crystal & space group & case & functional & computed Kane energy of the transition across the least direct gap [eV] \\
\hline
orthorhombic GaSeBr & Pnma & gap: HSE06, wavelength: 589, thickness: 500 & r²SCAN+rVV10 & 2.28 \\
rhombohedral trinickel tellurate & R$\bar{3}$ & gap: HSE06, wavelength: 589, thickness: 500 & r²SCAN+U & 0.10 \\
tetragonal hafnium(IV) oxide & - & gap: HSE06, wavelength: 589, thickness: 500 & r2SCAN meta-GGA & 2.75 \\
monoclinic Bi$_{3}$SbI$_{2}$Br$_{2}$ & Cm & gap: HSE06, wavelength: 589, thickness: 500 & r²SCAN+rVV10 & 1.18 \\
trigonal Pb$_{3}$Cd$_{4}$Te$_{2}$I$_{10}$ & P$\bar{3}$m1 & gap: HSE06, wavelength: 589, thickness: 500 & r²SCAN+rVV10 & 0.40 \\
chalcopyrite ZnSnP2 & I-42d & gap: HSE06, wavelength: 589, thickness: 500 & r²SCAN+rVV10 & 12.63 \\
Li$_2$RbP & Pmmn, No. 59 & gap: HSE06, wavelength: 589, thickness: 500 & r2SCAN meta-GGA & 0.36 \\
monoclinic ZrSeS$_{2}$ & P2$_{1}$/m & gap: HSE06, wavelength: 589, thickness: 500 & r²SCAN+rVV10 & 0.00 \\